First-principles data

## ordered Ga0.5Al0.5Sb(010) slab (No. 26), film thickness 15.2 Å
PBE+D3(BJ) results
VBM depth below vacuum: 4.5 eV

## ilmenite-type MgGeO3(0001) slab, film thickness 9.3 Å
r2SCAN meta-GGA results
VBM depth below vacuum: 5.9 eV

## AgCl, (001) slab, thickness ≈ 11 Å, Cu substituted for the outermost Ag
PBE+D3 results
VBM depth below vacuum: 5.1 eV

## ordered Ga0.5Al0.5As(11-20) slab (No. 156), film thickness 8.0 Å
PBE+D4 results
VBM depth below vacuum: 5.3 eV

## SnGeS4 (I41/a), sheet, 3 layers
r2SCAN meta-GGA results
VBM depth below vacuum: 6.1 eV

## HfSnS4 (C2/m), sheet, 2 layers
rSCAN results
VBM depth below vacuum: 6.9 eV

## Zn3SSeTe (P3m1), (11-20) surface, 4.1 Å film
DFT (PBE) results
VBM depth below vacuum: 5.8 eV

## alpha-MoO3 (Pnma), sheet, 2 layers
rev-vdW-DF2 results
VBM depth below vacuum: 8.7 eV
experiment: MoO3 (Pnma): ionisation energy = 9.5 eV

## Ga2AlPAs2(010) slab (No. 8), film thickness 5.9 Å
r2SCAN meta-GGA results
VBM depth below vacuum: 5.5 eV

## Li2Sr2CTe(100) slab (No. 31), film thickness 6.2 Å
DFT-LDA results
VBM depth below vacuum: 3.1 eV

## CaZn2As2(10-11) slab (No. 164), film thickness 9.7 Å
PW91 results
VBM depth below vacuum: 4.7 eV

## Sc2AlN3(110) slab (No. 139), film thickness 8.8 Å
DFT (PBE) results
VBM depth below vacuum: 3.6 eV

## YScInN3(110) slab (No. 107), film thickness 9.5 Å
HSE06 hybrid DFT results
VBM depth below vacuum: 4.3 eV

## In3AsSb2(010) slab (No. 44), film thickness 13.5 Å
r2SCAN meta-GGA results
VBM depth below vacuum: 4.8 eV

## Ga2Al2P3Cl3, (100) film, about 10 Å thick (on the ordered crystal's own axes), with As for the outermost P
DFT (PBE) results
VBM depth below vacuum: 5.3 eV

## PbSe, 2D form
DFT-LDA results
remark: doubtful
VBM depth below vacuum: 6.6 eV

## InGaPAs, (11-20) film, about 8 Å thick (on the ordered crystal's own axes)
HSE06@PBE results
VBM depth below vacuum: 5.6 eV

## zinc blende Si0.5Ge0.5(110) slab, H-capped slab of thickness 21.8 Å
PBE0@PBE results
VBM depth below vacuum: 5.1 eV

## ordered PbS0.2Se0.8(100) slab (No. 71), film thickness 8.7 Å
rSCAN results
VBM depth below vacuum: 5.0 eV

## SnSi5(11-20) slab (No. 156), H-capped slab of thickness 4.0 Å
DFT (PBE) results
VBM depth below vacuum: 5.1 eV

## KCdSb (P4/nmm), (100) surface, 9.6 Å film
DFT (PBEsol) results
VBM depth below vacuum: 3.2 eV

## hexagonal perovskite CsMgCl3(11-20) slab, film thickness 14.9 Å
DFT (PBE) results
VBM depth below vacuum: 6.8 eV

## PbS, 2D form
HSE06 hybrid DFT results
remark: doubtful
VBM depth below vacuum: 7.4 eV

## NaCl-type RbBr(001) slab, film thickness 13.6 Å
SCAN results
VBM depth below vacuum: 6.1 eV